crystal; space group; case; theory; remark; result
trigonal ditantalum nitride (Ta2N); P-31m, No. 162; aluminum diffusion by exchange with a vacancy, Ta sublattice, paired with V_Ta, rich limits at the elemental references or the onset of spontaneous vacancy formation, other compounds not considered; RPBE on r²SCAN geometries; "the same calculation in r2SCAN missed its lab check; diffusion in real samples may be far faster"; "Q with thermal equilibrium vacancies (Ta-rich limit) 5.42 eV; Q with thermal equilibrium vacancies (N-rich limit) 4.25 eV"
HfN; Fm-3m; Mn migration by the vacancy mechanism, on N's site, paired with a vacancy of N, rich limits set by the pure elements or spontaneous vacancies, ignoring other compounds; RPBE on r²SCAN geometries; "the same calculation in r2SCAN missed its lab check; diffusion in real samples may be far faster"; "Q with thermal equilibrium vacancies (Hf-rich limit) 2.06 eV; Q with thermal equilibrium vacancies (N-rich limit) 2.82 eV"
cubic nickel monoaluminide (NiAl); Pm-3m, No. 221; tantalum diffusion by exchange with a vacancy, Ni sublattice, paired with V_Ni, rich limits at the elemental references or the onset of spontaneous vacancy formation, other compounds not considered; optB86b-vdW on r²SCAN geometries; "the same calculation in r2SCAN missed its lab check; an upper bound; diffusion in real samples may be far faster"; "Q with thermal equilibrium vacancies (Ni-rich limit) 3.39 eV; Q with thermal equilibrium vacancies (Al-rich limit) 2.32 eV"
cubic titanium mononitride (TiN); Fm-3m, No. 225; gold diffusion by exchange with a vacancy, N sublattice, paired with V_N, rich limits at the elemental references or the onset of spontaneous vacancy formation, other compounds not considered; optB86b-vdW on r²SCAN geometries; "the same calculation in r2SCAN missed its lab check; diffusion in real samples may be far faster"; "Q with thermal equilibrium vacancies (Ti-rich limit) 3.40 eV; Q with thermal equilibrium vacancies (N-rich limit) 5.92 eV"